Within r2SCAN with HSE06 band edges, a tin atom occupying an indium lattice site in InGa3N4 (space group Cm, No. 8) (in equilibrium with the phases into which the crystal would decompose) is found to have a defect formation energy at mid-gap of -0.46 eV.

Within DFT (r2SCAN), a neutral missing bismuth atom in SrBi6V4O20 (space group P-1, No. 2) (site 2i at 0.2 0.71 0.67, Bi-rich) is found to have an energy of formation with atoms fixed at their unrelaxed positions of 9.22 eV and a total moment difference (final − initial) of 1 Bohr magnetons.

Within r2SCAN+rVV10 with HSE06 band edges, aluminum on the tellurium site in chalcopyrite AgAlTe2 (in the growth that favours it most) is found to have a formation energy (charge -3, Fermi level at VBM) of 9.01 eV.

A (111)-oriented surface of L12 Cu3Zn (top layer Cu3Zn, then Cu3Zn) was studied in DFT (r2SCAN), where its outward shift δz of outer Cu atoms with respect to mid-slab equals -0.05 Å and its outward shift δz of outer Zn atoms with respect to mid-slab equals 0.12 Å.

Within DFT (r2SCAN), the (010) surface of Hf3Mn2Ga6 (space group Pmmn) (ending in Ga over Hf and, on the other side, ending in HfGa4 over Ga) is found to have a γ_avg of 1.65 J m⁻² and a mean tensile surface stress averaged over in-plane directions of 2.2 N/m.

Within DFT (r2SCAN), a missing aluminum atom complexed with a carbon atom occupying an aluminum lattice site in alpha-Al2O3 (space group R-3c, No. 167) (remark: C_Al–v_Al(-5) may not be converged; the host may rearrange around C_Al(-2); v_Al can rearrange into a lower defect) is found to have a binding energy of the complex (positive if bound) for (C(Al)–v(Al))′′′′′ formed from C(Al)′′ + v(Al)′′′ of -1.31 eV.

A (100)-oriented surface of TaRuRhZn (space group F-43m, No. 216) (top layer a half-occupied layer of TaZn, then RuRh) was studied in DFT (r2SCAN), where its average surface stress (f_xx + f_yy)/2 (positive in tension) equals 3.6 N/m.

Within hybrid DFT (HSE06), the (010) surface of C16H14N2O4Pb (space group C2/c) (ending in 2 O over 2 H, from the bulk band edges) is found to have an ionization energy of 6.88 eV.

Within r2SCAN with HSE06 band edges, silicon on the carbon site in 4H-SiC (site 2a at 0 0 0.19) is found to have a full width at half maximum of the emission band at 300 K for electron capture at charge +1 of 0.37 eV.

Mg on Li's site in LiZn(CO3)(OH) (space group Pmn21) (in the growth that favours it most) was studied in r2SCAN with HSE06 band edges (remark: further charges may be stable), where its formation energy (charge +1, Fermi level at VBM) equals -1.75 eV and its formation energy (charge -1, Fermi level at VBM) equals 8.81 eV.

The (010) surface of Na2CuF4 (space group P21/c) (ending in F over Na) was studied in DFT (r2SCAN), where its outward shift δz of outer F atoms with respect to mid-slab equals -0.05 Å.

A nitrogen atom occupying a tellurium lattice site in chalcopyrite LiAlTe2 (in the growth that favours it most) was studied in r2SCAN+rVV10 with HSE06 band edges (remark: further charges may be stable), where its defect formation energy at mid-gap equals 2.20 eV.